DFT results

Within AM05, Co$_{3}$PdPt in R3m, no. 160 (spins alternating (11-20) planes) is found to have a DOS near E$_{F}$ (about ±0.4 eV) of 1.997 states/eV per atom and a largest on-site spin moment of 1.685 μ_B.
Co$_{3}$Nb$_{2}$Ru$_{7}$ in Pm, no. 6 was studied in r2SCAN, where its DOS near E$_{F}$ (about ±0.4 eV) equals 0.953 states/eV per atom, its spin polarization near the Fermi level equals -10.71 % and its largest on-site spin moment equals 1.696 μ_B.
Within PBEsol, Co$_{2}$IrTi$_{3}$ in P$\bar{3}$m1, no. 164 (+3% uniaxial strain along [1-100]) is found to have a DOS near E$_{F}$ (about ±0.4 eV) of 1.023 states/eV per atom, a spin polarization near the Fermi level of 9.28 %, a largest on-site spin moment of 1.103 μ_B, a strain-induced change in total energy of 6.613 meV atom⁻¹ and a uniaxial stress (+ tensile, − compressive) of 4.774 GPa.
S$_{10}$V$_{4}$Zr in P$\bar{3}$m1, no. 164 was studied in TASK, where its DOS near E$_{F}$ (about ±0.4 eV) equals 0.394 states/eV per atom, its spin polarization near the Fermi level equals 87.82 % and its largest on-site spin moment equals 1.376 μ_B.
Ru$_{6}$Si$_{5}$Ti in Cmmm, no. 65 (-1% uniaxial strain along [010]) was studied in HSE06, where its DOS near E$_{F}$ (about ±0.4 eV) equals 0.092 states/eV per atom, its strain-induced change in total energy equals 1.189 meV atom⁻¹ and its uniaxial stress (+ tensile, − compressive) equals -3.057 GPa.
Within rVV10, S$_{4}$Sn$_{3}$Te$_{4}$V in P3m1, no. 156 is found to have a DOS near E$_{F}$ (about ±0.4 eV) of 0.540 states/eV per atom, a spin polarization near the Fermi level of 28.52 % and a largest on-site spin moment of 1.400 μ_B.
Within optB88-vdW, NbSSe$_{7}$W$_{3}$ in P3m1, no. 156 (at 4.5 GPa) is found to have a DOS near E$_{F}$ (about ±0.4 eV) of 0.223 states/eV per atom.
NbS$_{8}$SnZr$_{2}$ in P2/m, no. 10 was studied in r²SCAN+D3(BJ), where its DOS near E$_{F}$ (about ±0.4 eV) equals 0.271 states/eV per atom, its arithmetic mean of the Voigt and Reuss shear moduli equals 25.55 GPa, its aggregate Young's modulus Y (VRH) equals 62.77 GPa and its ν$_{H}$ equals 0.228.
Within HSE06, Ag$_{14}$CoRh in Cmmm, no. 65 is found to have a DOS near E$_{F}$ (about ±0.4 eV) of 0.274 states/eV per atom, a spin polarization near the Fermi level of -1.50 % and a largest on-site spin moment of 2.043 μ_B.
Within PBEsol, IrPt$_{2}$Ru$_{3}$Sn$_{3}$Ti$_{3}$ in Imm2, no. 44 (+2.25% uniaxial strain along [100]) (remark: doubtful: the average over energy may be far from the value at the Fermi level itself, and can even change the other way) is found to have a DOS near E$_{F}$ (about ±0.4 eV) of 0.402 states/eV per atom.
Within mBEEF, Cu$_{2}$O$_{5}$Sr$_{2}$ in Pbam, no. 55 (-3% uniaxial strain along [001], other dimensions held) is found to have a DOS near E$_{F}$ (about ±0.4 eV) of 0.319 states/eV per atom.
Within rev-vdW-DF2, TiReSe₂Te₂ in C2/m is found to have a DOS near E$_{F}$ (about ±0.4 eV) of 0.479 states/eV per atom.
Within PBEsol, AgCuIn$_{6}$Pd$_{8}$ in I4/mmm, no. 139 is found to have a DOS near E$_{F}$ (about ±0.4 eV) of 0.349 states/eV per atom.
Ru$_{4}$Ti$_{3}$Zr in C2/m, no. 12 (on the lattice of Hf3ZrRu4) was studied in HSE06, where its DOS near E$_{F}$ (about ±0.4 eV) equals 0.183 states/eV per atom.
Cu$_{2}$MgS$_{2}$SeSiTe in Cc, no. 9 was studied in r²SCAN-L, where its DOS near E$_{F}$ (about ±0.4 eV) equals 0.404 states/eV per atom.
Sr4ZnCd in P4/nmm was studied in PBEsol, where its DOS near E$_{F}$ (about ±0.4 eV) equals 0.865 states/eV per atom.